DFT results

[HISS] Al6C3N2 [R-3m]: calculated bandgap energy Eg from HISS = 0.67 eV, offset of the lowest direct gap above the band gap calculated with HISS = 0.92 eV
[HISS] orthorhombic HgMgSe₂ [Pmn2₁]: calculated bandgap energy Eg from HISS = 1.63 eV, offset of the lowest direct gap above the band gap calculated with HISS = 0.03 eV
[HISS] tetragonal InCd₂CuS₄ [I4̄2m]: calculated bandgap energy Eg from HISS = 1.96 eV, offset of the lowest direct gap above the band gap calculated with HISS = 0.00 eV
[HISS] zinc selenide (ZnSe): calculated bandgap energy Eg from HISS = 2.92 eV, offset of the lowest direct gap above the band gap calculated with HISS = 0.00 eV; vs experiment: band gap 2.67 eV (300 K, direct)
[HISS] orthorhombic AlGaN₂ [Pna2₁]: calculated bandgap energy Eg from HISS = 5.32 eV, offset of the lowest direct gap above the band gap calculated with HISS = 0.00 eV
[HISS] tetragonal ZnMgSe₂ [P4̄m2]: calculated bandgap energy Eg from HISS = 3.39 eV, offset of the lowest direct gap above the band gap calculated with HISS = 0.00 eV
[HISS] defect chalcopyrite HgGa2S4 [I-4]: calculated bandgap energy Eg from HISS = 3.13 eV, offset of the lowest direct gap above the band gap calculated with HISS = 0.00 eV; vs experiment: band gap 2.84 eV (defect chalcopyrite, 298 K)
[HISS] chalcopyrite MgSnAs2 [I-42d]: calculated bandgap energy Eg from HISS = 1.58 eV, offset of the lowest direct gap above the band gap calculated with HISS = 0.00 eV
[HISS] monoclinic Au₂TeS [Cm]: calculated bandgap energy Eg from HISS = 0.29 eV, offset of the lowest direct gap above the band gap calculated with HISS = 1.46 eV
[HISS] stannite-type GaZn₂CuS₄: calculated bandgap energy Eg from HISS = 3.21 eV, offset of the lowest direct gap above the band gap calculated with HISS = 0.00 eV
[HISS] trigonal BaK₂O₂ [P3̄m1]: calculated bandgap energy Eg from HISS = 4.31 eV, offset of the lowest direct gap above the band gap calculated with HISS = 0.40 eV